HSE06 run on rhombohedral BaCu₂In [R3̄m], tin incorporated on the indium sublattice, sublattice concentration 1/8 finished: density of electronic states g(E) within roughly 0.4 eV on either side of the Fermi level = 0.419 states/eV per atom
PBEsol run on trigonal BaOsFeO₆ [P312], neutral interstitial osmium, calculated in a cell of 27 atoms (remark: doubtful) finished: density of electronic states g(E) within roughly 0.4 eV on either side of the Fermi level = 0.413 states/eV per atom, degree of spin polarisation around EF = -4.57 %, total magnetization of the cell = 7.575 Bohr magnetons, max. atomic spin moment ms = 2.986 Bohr magnetons
LDA run on Ti2Pd3Te8Se2 [P3m1], Nb substituting for Ti (next to 3 Se and 3 Te), 1 in 6 finished: density of electronic states g(E) within roughly 0.4 eV on either side of the Fermi level = 0.621 states/eV per atom
PBEsol run on tetragonal TaVW₄Mo₂ [P4̄m2], zirconium incorporated on the tantalum sublattice, sublattice concentration 1/4 finished: density of electronic states g(E) within roughly 0.4 eV on either side of the Fermi level = 0.486 states/eV per atom
rMS-RPBEl run on monoclinic Sc₄PSe₂S [P2/m] finished: density of electronic states g(E) within roughly 0.4 eV on either side of the Fermi level = 0.438 states/eV per atom
PBEsol+SOC run on HfAlC2 [P4/mmm], Sn substituting for Al, 1 in 8 finished: density of electronic states g(E) within roughly 0.4 eV on either side of the Fermi level = 0.488 states/eV per atom
PBEsol run on BaLaAu2Zn2 [P-3m1], Ga substituting for Zn, 25% Ga finished: density of electronic states g(E) within roughly 0.4 eV on either side of the Fermi level = 0.696 states/eV per atom
LDA (VWN) run on trigonal Ti₃VAl₂C₂ [P3̄m1], tantalum incorporated on the titanium sublattice (site 3 of 3), 16.7% Ta-doped finished: density of electronic states g(E) within roughly 0.4 eV on either side of the Fermi level = 0.443 states/eV per atom
LDA (VWN) run on B2 CoAl [Pm3̄m], mercury incorporated on the aluminum sublattice, sublattice concentration 1/16 finished: density of electronic states g(E) within roughly 0.4 eV on either side of the Fermi level = 0.509 states/eV per atom
HSE06 run on orthorhombic Ta₇PbW₈ [Amm2], middle pair finished: density of electronic states g(E) within roughly 0.4 eV on either side of the Fermi level = 0.562 states/eV per atom
PBEsol run on triclinic Hf₂Ta₅MoC₆ [P1], neutral molybdenum-on-hafnium antisite (site 2 of 2), calculated in a cell of 28 atoms finished: density of electronic states g(E) within roughly 0.4 eV on either side of the Fermi level = 0.353 states/eV per atom
r²SCAN run on trigonal YPdSn [P31m] finished: density of electronic states g(E) within roughly 0.4 eV on either side of the Fermi level = 0.380 states/eV per atom
PBEsol run on Ta2Ru3Co3 [P-4m2] finished: density of electronic states g(E) within roughly 0.4 eV on either side of the Fermi level = 1.103 states/eV per atom
LDA run on rhombohedral Ti₂S₃ [R3̄], antimony incorporated on the sulfur sublattice, sublattice concentration 1/18 finished: density of electronic states g(E) within roughly 0.4 eV on either side of the Fermi level = 0.664 states/eV per atom
PBEsol run on monoclinic Sc₂ZrTi₃Nb₂C₈ [C2/m] finished: density of electronic states g(E) within roughly 0.4 eV on either side of the Fermi level = 0.183 states/eV per atom, largest normal-mode wavenumber at the simulation cell's Brillouin-zone center = 743.8 cm^-1, enthalpy of mixing ΔH_mix from the Imma end members ScZr₂NbC₄ and ScTi₂NbC₄ = 24.37 meV per atom
optPBE-vdW run on tetragonal ScCo₄Sb₂ [P4₂/mnm], niobium incorporated on the scandium sublattice, sublattice concentration 1/4 finished: density of electronic states g(E) within roughly 0.4 eV on either side of the Fermi level = 1.262 states/eV per atom, degree of spin polarisation around EF = -40.20 %, total magnetization of the cell = 14.7 Bohr magnetons, max. atomic spin moment ms = 1.063 Bohr magnetons
PBEsol run on Tb2NiAs2 [P63/mmc], Cu substituting for Ni, 1 in 6 finished: density of electronic states g(E) within roughly 0.4 eV on either side of the Fermi level = 2.607 states/eV per atom, degree of spin polarisation around EF = -88.61 %, total magnetization of the cell = 71.93 Bohr magnetons, max. atomic spin moment ms = 5.885 Bohr magnetons
r²SCAN+D3(BJ) run on monoclinic Sc₃ZrO₆ [P2₁/m], arsenic incorporated on the oxygen sublattice (site 2 of 6), sublattice concentration 1/24 finished: density of electronic states g(E) within roughly 0.4 eV on either side of the Fermi level = 0.090 states/eV per atom
HSE06 run on hexagonal YbFe₂ [P6₃/mmc], cobalt incorporated on the iron sublattice (site 1 of 2), 12.5% Co-doped finished: density of electronic states g(E) within roughly 0.4 eV on either side of the Fermi level = 0.678 states/eV per atom, degree of spin polarisation around EF = -65.87 %, total magnetization of the cell = 18.8 Bohr magnetons, max. atomic spin moment ms = 2.891 Bohr magnetons
v2-sregTM run on rhombohedral Ba₆IrPt₂ [R3̄], silver incorporated on the iridium sublattice, sublattice concentration 1/4 finished: density of electronic states g(E) within roughly 0.4 eV on either side of the Fermi level = 0.701 states/eV per atom
PBEsol run on PtAu5Zn2 [R-3m], far pair finished: density of electronic states g(E) within roughly 0.4 eV on either side of the Fermi level = 0.349 states/eV per atom
OFR2 run on trigonal Y₃IrNi₂Al₃ [P31m], neutral interstitial aluminum, calculated in a cell of 27 atoms finished: density of electronic states g(E) within roughly 0.4 eV on either side of the Fermi level = 0.618 states/eV per atom
HSE06 run on Hf2TiSnZn2N2 [Amm2] finished: density of electronic states g(E) within roughly 0.4 eV on either side of the Fermi level = 0.418 states/eV per atom
PBEsol run on cubic PdBiSe [P2₁3], nickel incorporated on the palladium sublattice, sublattice concentration 1/8 finished: density of electronic states g(E) within roughly 0.4 eV on either side of the Fermi level = 0.429 states/eV per atom